{"compound": "α-quartz silica", "system": "Ag on the Si site (Ag_{Si}), charge +1, spin 1, about C1 symmetry, nucleus: O with 2 Si at 1.60 to 1.62 Å, 5.35 Å from the atom with the most spin", "method": "HSE06", "remark": "a lower, rearranged state exists; may be spin-contaminated", "smallest-magnitude principal value of the ¹⁷O hyperfine tensor [MHz]": 4.51, "¹⁷O principal hyperfine coupling constant (middle by magnitude) [MHz]": 4.62, "largest-magnitude principal value of the ¹⁷O hyperfine tensor [MHz]": -11.7, "core-polarization contribution to the ¹⁷O isotropic hyperfine coupling constant [MHz]": 4.41}
{"compound": "monoclinic zirconium dioxide", "system": "F–Ga complex (F_{i}–Ga_{Zr}), charge -1, spin 1/2, about C1 symmetry, nucleus: O with 3 Zr at 2.05 to 2.11 Å, 4.59 Å from the atom with the most spin", "method": "HSE06", "remark": "this charge is never the stable one", "smallest-magnitude principal value of the ¹⁷O hyperfine tensor [MHz]": -1.25, "¹⁷O principal hyperfine coupling constant (middle by magnitude) [MHz]": -1.44, "largest-magnitude principal value of the ¹⁷O hyperfine tensor [MHz]": -10.0, "core-polarization contribution to the ¹⁷O isotropic hyperfine coupling constant [MHz]": 2.33}
{"compound": "rutile titanium dioxide", "space_group": "P42/mnm, tetragonal", "system": "vanadium on the Ti site, charge 0, spin 1/2, about C2v symmetry, nucleus: O with 3 Ti at 1.91 to 2.02 Å, 4.62 Å from the atom with the most spin, mean of 4 alike", "method": "HSE06", "remark": "its structure isn't quite that of the measured centre", "smallest-magnitude principal value of the ¹⁷O hyperfine tensor [MHz]": -0.08, "¹⁷O principal hyperfine coupling constant (middle by magnitude) [MHz]": -0.13, "largest-magnitude principal value of the ¹⁷O hyperfine tensor [MHz]": -0.70, "core-polarization contribution to the ¹⁷O isotropic hyperfine coupling constant [MHz]": 0.03}
{"compound": "beta-Ga2O3", "space_group": "C2/m", "system": "Fe on Ga's site next to Zn on Ga's site, charge 0, spin 2, on the Ga site with 4 O at a mean 1.84 Å and the Ga site with 6 O at a mean 2.00 Å, about C1 symmetry, nucleus: O with 2 Ga at 1.85 to 1.86 Å and 1 Fe at 1.92 Å, 1.92 Å from the atom with the most spin", "method": "HSE06", "smallest-magnitude principal value of the ¹⁷O hyperfine tensor [MHz]": -10.5, "¹⁷O principal hyperfine coupling constant (middle by magnitude) [MHz]": -13.6, "largest-magnitude principal value of the ¹⁷O hyperfine tensor [MHz]": -16.4, "core-polarization contribution to the ¹⁷O isotropic hyperfine coupling constant [MHz]": 2.17}
{"compound": "hafnia", "space_group": "Pca21, orthorhombic", "system": "Ta–La complex (Ta_{Hf}–La_{Hf}), charge +1, spin 1/2, about C1 symmetry, nucleus: O with 1 O at 2.07 Å and 4 Hf at 2.19 to 2.32 Å, 2.07 Å from the atom with the most spin", "method": "HSE06", "remark": "a lower, rearranged state exists; the electron may be partly the host's own", "smallest-magnitude principal value of the ¹⁷O hyperfine tensor [MHz]": -4.86, "¹⁷O principal hyperfine coupling constant (middle by magnitude) [MHz]": -5.33, "largest-magnitude principal value of the ¹⁷O hyperfine tensor [MHz]": -204, "core-polarization contribution to the ¹⁷O isotropic hyperfine coupling constant [MHz]": 56.9}
{"compound": "ordered Hf0.5Zr0.5O2", "space_group": "Pc, monoclinic", "system": "Ga–C complex (Ga_{Hf}–C_{O}), polar orthorhombic phase, Hf and Zr in alternate (001) planes, charge 0, spin 1/2, on the O site with 2 Hf and 1 Zr at a mean 2.11 Å, about C1 symmetry, nucleus: O with 2 Zr at 2.03 to 2.16 Å and 1 Hf at 2.07 Å, 2.7 Å from the atom with the most spin", "method": "HSE06", "remark": "this charge is never the stable one", "smallest-magnitude principal value of the ¹⁷O hyperfine tensor [MHz]": -7.36, "¹⁷O principal hyperfine coupling constant (middle by magnitude) [MHz]": -7.58, "largest-magnitude principal value of the ¹⁷O hyperfine tensor [MHz]": -21.9, "core-polarization contribution to the ¹⁷O isotropic hyperfine coupling constant [MHz]": 3.75}
{"compound": "alpha-Al2O3", "space_group": "R-3c", "system": "Ga on Al's site next to a vacancy of O, charge +1, spin 1/2, about C1 symmetry, nucleus: O with 4 Al at 1.88 to 1.96 Å, 3.13 Å from the atom with the most spin", "method": "HSE06", "remark": "this charge is never the stable one", "smallest-magnitude principal value of the ¹⁷O hyperfine tensor [MHz]": -14.7, "¹⁷O principal hyperfine coupling constant (middle by magnitude) [MHz]": -14.7, "largest-magnitude principal value of the ¹⁷O hyperfine tensor [MHz]": -27.8, "core-polarization contribution to the ¹⁷O isotropic hyperfine coupling constant [MHz]": 3.10}